Simulation summary

formula  system  functional  bond order (Wiberg) of the Cd–S linkage to the departing fragment  intrinsic atomic orbital partial charge on the central cadmium atom [e]  intrinsic atomic orbital (IAO) charge of the departing sulfur [e]
first transition state for Cd–S bond cleavage in Cd(OH)(H2O)2-SH (CdS cluster model) by HF in water  3 further explicit waters, etchant at 1 mol/L, a path on which the metal first binds the new group; at this point: Cd-F forms  ωB97M-V/SMD//B3LYP-D4  0.41  1.48  -0.81